DFT results

monoclinic hafnium(IV) oxide, nearest-neighbor Mg_Hf–Sn_Hf pair / PBE0 (remark: the host may rearrange around Mg_Hf–Sn_Hf(+1); a lower state of Mg_Hf–Sn_Hf(+1) may be missing; the host may rearrange around Mg_Hf(+1)) / pair binding energy (energy cost of separating the pair) for (Mg_Hf-Sn_Hf)^{+} formed from Mg_Hf^{+} + Sn_Hf^{0}: 0.31 eV